At the r2SCAN level, amorphous tantalum titanium zirconium oxide (Ti/(Ta+Ti+Zr) = 0.29, Zr/(Ta+Ti+Zr) = 0.26) (remark: a learned potential made the glass) shows a DC dielectric constant of 21.9.
According to r2SCAN, amorphous Si0.873N0.127:H (37 at.% H, 2.264 g/cm3) (remark: a learned potential made the glass) has a DC dielectric constant of 12.1.
According to r2SCAN+rVV10, amorphous Zn50Hf25Mg25 oxide (remark: a learned potential made the glass) has a mass density (ρ) of 6.255 g/cm³, a Young modulus of 106 GPa, an average cation CN of 4.76, a mean bond length of 2.026 Å and an energy of formation ΔEf of -2.54 eV atom⁻¹.
At the r2SCAN with HSE06's shift level, amorphous Al65P24B11 oxide (remark: a learned potential made the glass) shows a computed Tauc band gap of 6.57 eV and a refractive index (633 nm) of 1.579.
According to r2SCAN+rVV10, amorphous Ti-doped ZrO2 (23 cation % Ti) (remark: a learned potential made the glass) has a mass density (ρ) of 5.285 g/cm³, a Young modulus of 144 GPa, an average cation CN of 6.53, a mean bond length of 2.107 Å and an energy of formation ΔEf of -3.59 eV atom⁻¹.
According to r2SCAN with HSE06's shift, amorphous In61Ga32Zn7 oxide (remark: a learned potential made the glass) has a refractive index (633 nm) of 2.058.
At the r2SCAN with HSE06's shift level, amorphous tin zinc zirconium oxide (Zn/(Sn+Zn+Zr) = 0.3, Zr/(Sn+Zn+Zr) = 0.05) (remark: a learned potential made the glass) shows a refractive index (633 nm) of 2.058.
At the r2SCAN level, amorphous Fe-P-B (24 at.% P and 7 at.% B, balance Fe) (remark: a learned potential made the glass) shows a mass density (ρ) of 6.842 g/cm³, an average atomic coordination of 11.6, a mean bond length of 2.504 Å and an energy of formation ΔEf of -0.134 eV atom⁻¹.
According to r2SCAN with HSE06's shift, amorphous Ge26Si18Se37Te19 (remark: a learned potential made the glass; this method failed a lab check: Tauc gap, between like materials) has a computed Tauc band gap of 1.08 eV.
At the r2SCAN+rVV10 level, amorphous gallium silicon oxide (Ga0.79Si0.21O1.605) (remark: a learned potential made the glass) shows a mass density (ρ) of 4.416 g/cm³, a Young modulus of 94.9 GPa, an average cation CN of 4.47, a mean bond length of 1.843 Å and an energy of formation ΔEf of -2.20 eV atom⁻¹.
According to r2SCAN with HSE06's shift, amorphous S-Sb-As-Te (31 at.% Sb, 18 at.% As and 10 at.% Te, balance S) (remark: a learned potential made the glass; this method failed a lab check: Tauc gap, between like materials) has a computed Tauc band gap of 1.20 eV.
According to HSE06, amorphous SiMgON (24.2 at.% Si, 14.8 at.% Mg, 56.7 at.% O and 4.3 at.% N) (remark: a learned potential made the glass) has a computed bandgap energy with band tails included of 4.57 eV.